DFT results

With DFT (PBEsol), we obtain for NbHfCN in C2 an electronic density of states near the Fermi level (within about 0.4 eV) of 0.317 states/eV per atom and an energy relative to the ordered R3m structure of -2.516 meV per atom. Calculations on Al$_{2}$ScYAs$_{4}$ in R-3m with r2SCAN meta-GGA yield an electronic density of states near the Fermi level (within about 0.4 eV) of 0.203 states/eV per atom. With DFT (PBEsol), we obtain for CoGe$_{2}$ in Cmce an electronic density of states near the Fermi level (within about 0.4 eV) of 0.445 states/eV per atom. Calculations on GaNi$_{4}$CuSe$_{8}$ in F-43m (+0.75% biaxial strain in the (110) plane) with r2SCAN meta-GGA yield an electronic density of states near the Fermi level (within about 0.4 eV) of 0.576 states/eV per atom.